Simulation summary

ωB97M-V/SMD//B3LYP-D4 with no outer waters gives [GaCl(H₂O)₅]²⁺(aq) (six-coordinate octahedral, total spin 0) an E_HOMO of -10.993 eV, an energy of the lowest unoccupied molecular orbital (which may be diffuse) of 0.122 eV, a continuum-model energy of solvation of -1014.2 kJ/mol and a total dipole moment (COM origin) of 13.76 D.
ωB97M-V/SMD//B3LYP-D4 with no outer waters predicts that [Cd(OH)₃(H₂O)]⁻ dissolved in water (distorted tetrahedral, singlet) has an E_HOMO of -9.732 eV, an energy of the lowest unoccupied molecular orbital (which may be diffuse) of 0.625 eV, a continuum-model energy of solvation of -354.4 kJ/mol and a total dipole moment (COM origin) of 8.22 D.
ωB97M-V/SMD//B3LYP-D4 with no outer waters predicts that aqueous [Ti(C5H7O2)(OH)(H2O)3]²⁺ (octahedral, singlet, ligand bound by 2 carbonyl O; ligand, in any protonation state: acetylacetonate) has an E_HOMO of -9.875 eV, an energy of the lowest unoccupied molecular orbital (which may be diffuse) of -1.077 eV, a continuum-model energy of solvation of -841.3 kJ/mol and a total dipole moment (COM origin) of 10.35 D.
ωB97M-V/SMD//B3LYP-D4 with no outer waters gives [Zn(C₅H₈NO₂)(H₂O)₄]⁺ dissolved in water (octahedral, singlet, ligand bound by 1 amine N and 1 carboxyl O; ligand, in any protonation state: L-prolinate) an E_HOMO of -9.772 eV, an energy of the lowest unoccupied molecular orbital (which may be diffuse) of 0.378 eV, a continuum-model energy of solvation of -431.9 kJ/mol and a total dipole moment (COM origin) of 21.65 D.
ωB97M-V/SMD//B3LYP-D4 with no outer waters gives [Ag(NH₃)₂]⁺ dissolved in water (S = 0 state in a linear coordination environment) an E_HOMO of -9.878 eV, an energy of the lowest unoccupied molecular orbital (which may be diffuse) of 0.776 eV, a continuum-model energy of solvation of -242.4 kJ/mol and a total dipole moment (COM origin) of 0.01 D.
ωB97M-V/SMD//B3LYP-D4 with no outer waters predicts that aqueous [Co(C3H10N2)(H2O)4]²⁺ (octahedral, quartet, ligand bound by 2 amine N; ligand, in any protonation state: 1,3-diaminopropane) has an E_HOMO of -9.319 eV, an energy of the lowest unoccupied molecular orbital (which may be diffuse) of 0.490 eV, a continuum-model energy of solvation of -833.2 kJ/mol and a total dipole moment (COM origin) of 5.32 D.
ωB97M-V/SMD//B3LYP-D4 with no outer waters gives aqueous [Ru(C3H4N2)(H2O)5]³⁺ (octahedral, doublet, ligand bound by 1 ring N, protonated at ring N; ligand, in any protonation state: imidazole) an E_HOMO of -9.731 eV, an energy of the lowest unoccupied molecular orbital (which may be diffuse) of -1.835 eV, a continuum-model energy of solvation of -1806.8 kJ/mol and a total dipole moment (COM origin) of 9.52 D.
ωB97M-V/SMD//B3LYP-D4 with no outer waters predicts that [Ga(H₂NSO₃)(H₂O)₅]²⁺(aq) (octahedral, singlet, ligand bound by 1 sulfuryl O; ligand, in any protonation state: sulfamate) has an E_HOMO of -11.201 eV, an energy of the lowest unoccupied molecular orbital (which may be diffuse) of 0.175 eV, a continuum-model energy of solvation of -1025.7 kJ/mol and a total dipole moment (COM origin) of 21.47 D.